| Compound | Case | Functional | Remark | Result |
|---|---|---|---|---|
| Cu_4/SiO<sub>2</sub>(101) (α-cristobalite, 4.9 Si-CH<sub>3</sub> nm⁻²) | minimum-energy configuration found, non-reacted with the surface | GGA-PBEsol | the same calculation in r2SCAN+rVV10 missed its lab check | binding energy per atom relative to isolated adatoms (positive = bound) 1.67 eV; detachment energy of one atom to an isolated adatom 2.58 eV; formation energy per atom relative to the bulk metal 2.06 eV; energy released per atom on forming the adsorbed cluster from free gas-phase atoms (positive if exothermic) 2.02 eV; binding energy relative to separate adsorbed clusters of 2 and 2 atoms (positive if bound) 1.54 eV |
| Co_3 cluster on the clean GaN(10-10) surface | minimum-energy configuration found, non-reacted with the surface | r2SCAN+rVV10 | this method missed its lab check; a much lower form may have been missed | binding energy per atom relative to isolated adatoms (positive = bound) 0.56 eV; detachment energy of one atom to an isolated adatom 0.80 eV; energy released per atom on forming the adsorbed cluster from free gas-phase atoms (positive if exothermic) 3.36 eV |
| a 4-atom Rh cluster on bare α-MoO3(010) | lowest form found, unreacted with the surface | HSE06+D3(BJ)//r2SCAN+rVV10 | the same calculation in r2SCAN+rVV10 missed its lab check; an atom lies within the surface; the program warned about an electronic state | binding energy per atom relative to isolated adatoms (positive = bound) 0.30 eV; energy released per atom on forming the adsorbed cluster from free gas-phase atoms (positive if exothermic) 3.21 eV; binding energy relative to separate adsorbed clusters of 2 and 2 atoms (positive if bound) 1.12 eV |
| Ru_2 cluster on the clean TiN(100) surface | minimum-energy configuration found, non-reacted with the surface | r2SCAN+rVV10 | this method missed its lab check | binding energy per atom relative to isolated adatoms (positive = bound) 0.52 eV; detachment energy of one atom to an isolated adatom 1.05 eV; formation energy per atom relative to the bulk metal 2.50 eV; energy released per atom on forming the adsorbed cluster from free gas-phase atoms (positive if exothermic) 4.17 eV |
| a 6-atom Mo cluster on monolayer h-BN | lowest form found, unreacted with the surface | rev-vdW-DF2 | the same calculation in r2SCAN+rVV10 missed its lab check | binding energy per atom relative to isolated adatoms (positive = bound) 3.62 eV; detachment energy of one atom to an isolated adatom 5.23 eV; formation energy per atom relative to the bulk metal 2.88 eV; energy released per atom on forming the adsorbed cluster from free gas-phase atoms (positive if exothermic) 3.88 eV; binding energy relative to separate adsorbed clusters of 4 and 2 atoms (positive if bound) 5.32 eV; binding energy relative to separate adsorbed clusters of 3 and 3 atoms (positive if bound) 6.38 eV |
| cluster of 3 Ru atoms on graphene | minimum-energy configuration found, non-reacted with the surface | rev-vdW-DF2 | the same calculation in r2SCAN+rVV10 missed its lab check | binding energy per atom relative to isolated adatoms (positive = bound) 1.53 eV; detachment energy of one atom to an isolated adatom 2.80 eV; formation energy per atom relative to the bulk metal 3.80 eV; energy released per atom on forming the adsorbed cluster from free gas-phase atoms (positive if exothermic) 3.36 eV |
| Ru_5/β-Mo<sub>2</sub>N(001) (bare surface) | minimum-energy configuration found, non-reacted with the surface | RPBE | the same calculation in r2SCAN+rVV10 missed its lab check; rests on an intact structure that is metastable against reacting with the surface | binding energy per atom relative to isolated adatoms (positive = bound) 0.30 eV; detachment energy of one atom to an isolated adatom 0.73 eV; binding energy relative to separate adsorbed clusters of 3 and 2 atoms (positive if bound) 1.56 eV |
| Rh_4 on Si(111) terminated with 1 ML CH<sub>3</sub>, counted as one CH<sub>3</sub> per top Si atom | minimum-energy configuration found, non-reacted with the surface | GGA-PBEsol | the same calculation in r2SCAN+rVV10 missed its lab check; may include a change of the surface itself; an atom lies within the surface; includes the cost of raising sunken adatoms to the surface; rests on an intact structure that is metastable against reacting with the surface | binding energy per atom relative to isolated adatoms (positive = bound) -2.44 eV; detachment energy of one atom to an isolated adatom -2.19 eV |
| 4-atom Sn cluster on hydroxylated α-Al<sub>2</sub>O<sub>3</sub>(0001), with 15.3 bridging OH per nm² | minimum-energy configuration found, non-reacted with the surface | HSE06+D3(BJ)//r2SCAN+rVV10 | the same calculation in r2SCAN+rVV10 missed its lab check; may include a change of the surface itself | binding energy per atom relative to isolated adatoms (positive = bound) 1.30 eV; energy released per atom on forming the adsorbed cluster from free gas-phase atoms (positive if exothermic) 2.73 eV; binding energy relative to separate adsorbed clusters of 2 and 2 atoms (positive if bound) 2.23 eV |
| Ru3/Cu(100) | minimum-energy configuration found, non-reacted with the surface | r2SCAN+rVV10 | this method missed its lab check | binding energy per atom relative to isolated adatoms (positive = bound) 0.84 eV; detachment energy of one atom to an isolated adatom 1.20 eV; formation energy per atom relative to the bulk metal 1.98 eV; energy released per atom on forming the adsorbed cluster from free gas-phase atoms (positive if exothermic) 4.69 eV |
| a 5-atom Ag cluster on bare Ge(100), with buckled dimers (p(2×2)) | lowest form found, unreacted with the surface | rev-vdW-DF2 | the same calculation in r2SCAN+rVV10 missed its lab check; may include a change of the surface itself | binding energy per atom relative to isolated adatoms (positive = bound) 0.44 eV |
| Ni_3 on single-layer MoS<sub>2</sub> | minimum-energy configuration found, non-reacted with the surface | GGA-PBEsol | the same calculation in r2SCAN+rVV10 missed its lab check | binding energy per atom relative to isolated adatoms (positive = bound) 0.10 eV; detachment energy of one atom to an isolated adatom 0.23 eV; formation energy per atom relative to the bulk metal 1.32 eV; energy released per atom on forming the adsorbed cluster from free gas-phase atoms (positive if exothermic) 4.14 eV |
| a 5-atom Al cluster on bare cubic TaN(100), distorted | lowest form found, unreacted with the surface | GGA-PBEsol | the same calculation in r2SCAN+rVV10 missed its lab check; a larger cell may hold a lower, longer shape; a soft, vacancy-free slab, unlike the real crystal | binding energy per atom relative to isolated adatoms (positive = bound) 0.25 eV; detachment energy of one atom to an isolated adatom 0.26 eV; formation energy per atom relative to the bulk metal 0.19 eV; energy released per atom on forming the adsorbed cluster from free gas-phase atoms (positive if exothermic) 3.62 eV; binding energy relative to separate adsorbed clusters of 3 and 2 atoms (positive if bound) 0.07 eV |
| a 5-atom Cu cluster on Pt(111) | lowest form found, unreacted with the surface | GGA-PBEsol | the same calculation in r2SCAN+rVV10 missed its lab check | binding energy per atom relative to isolated adatoms (positive = bound) 0.26 eV; detachment energy of one atom to an isolated adatom 0.42 eV; formation energy per atom relative to the bulk metal 0.22 eV; energy released per atom on forming the adsorbed cluster from free gas-phase atoms (positive if exothermic) 3.86 eV; binding energy relative to separate adsorbed clusters of 3 and 2 atoms (positive if bound) 0.64 eV |
| In_3 cluster on the clean ZrN(100) surface | minimum-energy configuration found, non-reacted with the surface | GGA-PBEsol | the same calculation in r2SCAN+rVV10 missed its lab check | binding energy per atom relative to isolated adatoms (positive = bound) 0.34 eV; detachment energy of one atom to an isolated adatom 0.39 eV; energy released per atom on forming the adsorbed cluster from free gas-phase atoms (positive if exothermic) 2.71 eV |
| Cu_3 cluster on the clean GaAs(110) surface | minimum-energy configuration found, non-reacted with the surface | r2SCAN+rVV10 | this method missed its lab check | binding energy per atom relative to isolated adatoms (positive = bound) 0.50 eV; formation energy per atom relative to the bulk metal 1.17 eV; energy released per atom on forming the adsorbed cluster from free gas-phase atoms (positive if exothermic) 2.97 eV |
| 4-atom Ru nanocluster on β-Si<sub>3</sub>N<sub>4</sub>(10-10) whose surface holds 4.5 NH<sub>2</sub> and 4.5 NH per nm² | minimum-energy configuration found, non-reacted with the surface | HSE06+D3(BJ)//r2SCAN+rVV10 | the same calculation in r2SCAN+rVV10 missed its lab check; may include a change of the surface itself; rests on an intact structure that is metastable against reacting with the surface | binding energy per atom relative to isolated adatoms (positive = bound) 1.65 eV |
| Mo_3 cluster on the clean m-HfO<sub>2</sub>(-111) surface | minimum-energy configuration found, non-reacted with the surface | r2SCAN+rVV10 | this method missed its lab check; a much lower form may have been missed; rests on an intact structure that is metastable against reacting with the surface; the flat form isn't level | binding energy per atom relative to isolated adatoms (positive = bound) 1.91 eV; detachment energy of one atom to an isolated adatom 2.76 eV |
| 5-atom Cu nanocluster on a single-layer 1T-HfS<sub>2</sub> nanosheet | minimum-energy configuration found, non-reacted with the surface | rev-vdW-DF2 | the same calculation in r2SCAN+rVV10 missed its lab check | binding energy per atom relative to isolated adatoms (positive = bound) -0.18 eV; detachment energy of one atom to an isolated adatom -0.21 eV; formation energy per atom relative to the bulk metal 1.20 eV; energy released per atom on forming the adsorbed cluster from free gas-phase atoms (positive if exothermic) 2.40 eV; binding energy relative to separate adsorbed clusters of 3 and 2 atoms (positive if bound) 0.47 eV |
| Ni3/Ti(0001) | minimum-energy configuration found, non-reacted with the surface | r2SCAN+rVV10 | this method missed its lab check; the slab's magnetism may be an artefact | binding energy per atom relative to isolated adatoms (positive = bound) 0.27 eV; detachment energy of one atom to an isolated adatom 0.45 eV; formation energy per atom relative to the bulk metal 0.09 eV; energy released per atom on forming the adsorbed cluster from free gas-phase atoms (positive if exothermic) 4.75 eV |
| a 6-atom W cluster on monolayer WS2 | lowest form found, unreacted with the surface | HSE06+D3(BJ)//r2SCAN+rVV10 | the same calculation in r2SCAN+rVV10 missed its lab check | binding energy per atom relative to isolated adatoms (positive = bound) 3.37 eV; energy released per atom on forming the adsorbed cluster from free gas-phase atoms (positive if exothermic) 4.94 eV |
| Cu_3 on single-layer WSe<sub>2</sub> | minimum-energy configuration found, non-reacted with the surface | rev-vdW-DF2 | the same calculation in r2SCAN+rVV10 missed its lab check | binding energy per atom relative to isolated adatoms (positive = bound) 0.76 eV; detachment energy of one atom to an isolated adatom 1.02 eV; formation energy per atom relative to the bulk metal 1.83 eV; energy released per atom on forming the adsorbed cluster from free gas-phase atoms (positive if exothermic) 1.77 eV |
| Pt5/Ru(0001) | minimum-energy configuration found, non-reacted with the surface | RPBE | the same calculation in r2SCAN+rVV10 missed its lab check; a larger cell may hold a lower, longer shape | binding energy per atom relative to isolated adatoms (positive = bound) 0.20 eV; detachment energy of one atom to an isolated adatom 0.34 eV; formation energy per atom relative to the bulk metal -0.01 eV; energy released per atom on forming the adsorbed cluster from free gas-phase atoms (positive if exothermic) 4.84 eV; binding energy relative to separate adsorbed clusters of 3 and 2 atoms (positive if bound) 0.28 eV |
| Co_5 cluster on the clean MgO(100) surface | minimum-energy configuration found, non-reacted with the surface | rev-vdW-DF2 | the same calculation in r2SCAN+rVV10 missed its lab check; a cluster changed between flat and heaped in this method; the flat form isn't level | binding energy per atom relative to isolated adatoms (positive = bound) 1.64 eV; detachment energy of one atom to an isolated adatom 1.88 eV; formation energy per atom relative to the bulk metal 2.22 eV; energy released per atom on forming the adsorbed cluster from free gas-phase atoms (positive if exothermic) 2.95 eV; binding energy relative to separate adsorbed clusters of 3 and 2 atoms (positive if bound) 2.31 eV |
| Ti_6 cluster on the clean TiC(100) surface | minimum-energy configuration found, non-reacted with the surface | GGA-PBEsol | the same calculation in r2SCAN+rVV10 missed its lab check; a larger cell may hold a lower, longer shape; rests on an intact structure that is metastable against reacting with the surface | binding energy per atom relative to isolated adatoms (positive = bound) 0.62 eV; detachment energy of one atom to an isolated adatom 0.86 eV; formation energy per atom relative to the bulk metal 0.65 eV; energy released per atom on forming the adsorbed cluster from free gas-phase atoms (positive if exothermic) 5.17 eV; binding energy relative to separate adsorbed clusters of 4 and 2 atoms (positive if bound) 1.02 eV; binding energy relative to separate adsorbed clusters of 3 and 3 atoms (positive if bound) 0.71 eV |
| Ta_2 on clean W-terminated WC(0001) | minimum-energy configuration found, non-reacted with the surface | RPBE | the same calculation in r2SCAN+rVV10 missed its lab check | binding energy per atom relative to isolated adatoms (positive = bound) 0.34 eV; detachment energy of one atom to an isolated adatom 0.67 eV; formation energy per atom relative to the bulk metal 1.30 eV; energy released per atom on forming the adsorbed cluster from free gas-phase atoms (positive if exothermic) 6.17 eV |
| cluster of 6 Rh atoms on the clean rutile TiO<sub>2</sub>(110) surface | minimum-energy configuration found, non-reacted with the surface | GGA-PBEsol | the same calculation in r2SCAN+rVV10 missed its lab check; the program warned about an electronic state; depends on the slab's thickness | binding energy per atom relative to isolated adatoms (positive = bound) 1.41 eV; detachment energy of one atom to an isolated adatom 1.53 eV; formation energy per atom relative to the bulk metal 2.06 eV; energy released per atom on forming the adsorbed cluster from free gas-phase atoms (positive if exothermic) 4.61 eV; binding energy relative to separate adsorbed clusters of 4 and 2 atoms (positive if bound) 2.12 eV; binding energy relative to separate adsorbed clusters of 3 and 3 atoms (positive if bound) 3.21 eV |
| cluster of 4 Cu atoms on Mo(110) precovered with 0.5 ML of O at threefold sites in a (2×1) pattern | minimum-energy configuration found, non-reacted with the surface | RPBE | the same calculation in r2SCAN+rVV10 missed its lab check; a larger cell may hold a lower, longer shape | binding energy per atom relative to isolated adatoms (positive = bound) 0.17 eV; detachment energy of one atom to an isolated adatom 0.01 eV; formation energy per atom relative to the bulk metal 0.72 eV; energy released per atom on forming the adsorbed cluster from free gas-phase atoms (positive if exothermic) 2.31 eV |
| Ti_2 cluster on the clean AlN(10-10) surface | minimum-energy configuration found, non-reacted with the surface | HSE06+D3(BJ)//r2SCAN+rVV10 | the same calculation in r2SCAN+rVV10 missed its lab check; a much lower form may have been missed | binding energy per atom relative to isolated adatoms (positive = bound) -0.08 eV; detachment energy of one atom to an isolated adatom -0.16 eV; energy released per atom on forming the adsorbed cluster from free gas-phase atoms (positive if exothermic) 3.47 eV |
| a 2-atom Mo cluster on monolayer 1T-PtSe2 | lowest form found, unreacted with the surface | r2SCAN+rVV10 | this method missed its lab check; rests on an intact structure that is metastable against reacting with the surface | binding energy per atom relative to isolated adatoms (positive = bound) 0.72 eV; detachment energy of one atom to an isolated adatom 1.44 eV; formation energy per atom relative to the bulk metal 3.64 eV; energy released per atom on forming the adsorbed cluster from free gas-phase atoms (positive if exothermic) 2.35 eV |
| Mo4/Ag(111) | minimum-energy configuration found, non-reacted with the surface | RPBE | the same calculation in r2SCAN+rVV10 missed its lab check; rests on an intact structure that is metastable against reacting with the surface | binding energy per atom relative to isolated adatoms (positive = bound) 1.87 eV; detachment energy of one atom to an isolated adatom 2.43 eV; formation energy per atom relative to the bulk metal 2.34 eV; energy released per atom on forming the adsorbed cluster from free gas-phase atoms (positive if exothermic) 3.31 eV; binding energy relative to separate adsorbed clusters of 2 and 2 atoms (positive if bound) 1.73 eV |
| Pt6/Co(0001) | minimum-energy configuration found, non-reacted with the surface | RPBE | the same calculation in r2SCAN+rVV10 missed its lab check; a larger cell may hold a lower, longer shape | binding energy per atom relative to isolated adatoms (positive = bound) 0.36 eV; detachment energy of one atom to an isolated adatom 0.81 eV; formation energy per atom relative to the bulk metal 0.07 eV; energy released per atom on forming the adsorbed cluster from free gas-phase atoms (positive if exothermic) 4.76 eV; binding energy relative to separate adsorbed clusters of 4 and 2 atoms (positive if bound) 0.99 eV; binding energy relative to separate adsorbed clusters of 3 and 3 atoms (positive if bound) 0.61 eV |